DFT results

We ran DFT-r2SCAN on the neutral cobalt vacancy in Mg2CoNiIr2 in Ama2 and found that its change in total supercell magnetisation on introducing a vacancy is 2.19 Bohr magnetons. We ran DFT-r2SCAN on ScHf3N in Pmn2_1 and found that its ΔHf is -0.81 eV atom⁻¹. When the (001) surface of Ta5Se2 in I4/mmm is calculated with r²SCAN+rVV10, the WF is 3.88 eV. When Zn3As2S2 in I4_1/amd is calculated with r²SCAN+rVV10, the atomic volume is 20.8 A^3/atom.